{"compound": "zinc-blende InP", "space_group": "F-43m", "system": "Si on In's site next to a vacancy of P, charge +1, spin 1/2, about Cs symmetry, nucleus: P with 4 In at 2.54 to 2.59 Å, 6.62 Å from the atom with the most spin, mean of 2 alike", "method": "DD-PBE0 on HSE06 geometries", "remark": "the isotropic part lacks core polarization", "³¹P isotropic hyperfine interaction a_iso [MHz]": 48.4, "anisotropic part of the ³¹P hyperfine tensor, (A∥ − a_iso)/2 [MHz]": 5.43}
{"compound": "4H-silicon carbide", "system": "interstitial O neighboring P incorporated on the C sublattice, 4H polytype, charge 0, spin 1/2, on the quasi-cubic site of C, about C1 symmetry, nucleus: P with 1 O at 1.56 Å and 3 Si at 2.11 to 2.14 Å, part of the defect, 2.91 Å from the atom with the most spin", "method": "PBEsol on HSE06 geometries", "remark": "this charge is never the stable one; probably depends on the cell's size; sensitive to the k-mesh; the isotropic part lacks core polarization; in a test radical the isotropic part was over 25% off the all-electron value", "³¹P isotropic hyperfine interaction a_iso [MHz]": 141, "anisotropic part of the ³¹P hyperfine tensor, (A∥ − a_iso)/2 [MHz]": 16.9}
{"compound": "zinc blende gallium phosphide", "system": "Ga vacancy neighboring O incorporated on the P sublattice, charge -1, spin 1/2, about C1 symmetry, nucleus: P with 4 Ga at 2.36 to 2.41 Å, 7.44 Å from the atom with the most spin", "method": "HSE06 hybrid DFT", "remark": "the isotropic part lacks core polarization", "³¹P isotropic hyperfine interaction a_iso [MHz]": 29.6, "anisotropic part of the ³¹P hyperfine tensor, (A∥ − a_iso)/2 [MHz]": 12.7}
{"compound": "wurtzite gallium nitride", "system": "P incorporated on the N sublattice neighboring Mn incorporated on the Ga sublattice, charge +1, spin 3/2, about Cs symmetry, nucleus: P with 1 Mn at 2.21 Å and 3 Ga at 2.25 to 2.26 Å, part of the defect, 2.21 Å from the atom with the most spin", "method": "r2SCAN on HSE06 geometries", "remark": "the isotropic part lacks core polarization", "³¹P isotropic hyperfine interaction a_iso [MHz]": -41.7, "anisotropic part of the ³¹P hyperfine tensor, (A∥ − a_iso)/2 [MHz]": -15.4}